Within HSE06, the (11-20) surface of HfZr2NbN4 in R-3m (8.0 Å film) is found to have a work function of 3.06 eV.

Within HSE06, Pt2Co5Al7 in P2/m is found to have a DOS near EF (about ±0.4 eV) of 0.248 states/eV per atom, a spin polarisation in the vicinity of the Fermi level of 2.77 % and a maximum atom-resolved spin moment of 1.265 μB.

A neutral V_{Cl} center in AuClRb2 in R-3m (28-atom host supercell) was studied in PBEsol (remark: doubtful: the moment doesn't fit the electron count, so bands are partly filled on this k-mesh), where its total magnetization of the cell equals 0.750 μB and its maximum atom-resolved spin moment equals 0.013 μB.

Within HSE06, the (110) facet of Ga2SeSi in I-42d (4.0 Å thick film) is found to have a calculated lowest direct band-gap energy E_dir of 2.073 eV.

Pd5Se in C2/m was studied in SevenNet-0 (machine-learned potential) (remark: without LO-TO splitting), where its highest Γ-point phonon frequency equals 208 cm-1.

Within r2SCAN, the (010) facet of BGa2P3 in Cm (10.9 Å thick film) is found to have a conduction band minimum below the vacuum level of 4.90 eV.

Within r2SCAN, the (11-20) facet of Al2In3Sb5 in R3m (6.8 Å thick film) is found to have an ionization potential (IP) of 4.97 eV.

Within BEEF-vdW, a neutral V_{Sn} center in HfO4Sn in I-4m2 (relative to the pure elements, supercell of 30 atoms) is found to have an E_form of 11.05 eV.

The (110) facet of CuGa5Ti4 in P4/m (8.8 Å thick film) was studied in LDA, where its work function equals 3.72 eV.

Within SevenNet-0 (machine-learned potential), Al3RuTa2 in P6_3/mmc is found to have a cell volume per atom of 15.6 Å3/atom.

Within r2SCAN, a N_{O} center (4-fold site) in BiO12Y6 in R-3 (x_N = 4.17%) is found to have a cell length a of 9.963 Å, a lattice parameter c of 9.378 Å, a mean distance between the dopant and its 4 nearest neighbours of 2.157 Å and a relative change in mean atomic volume of 0.933 %.

The (11-20) facet of Al5As2Sb3 in R3m (8.4 Å thick film) was studied in HISS, where its conduction band minimum below the vacuum level equals 4.01 eV.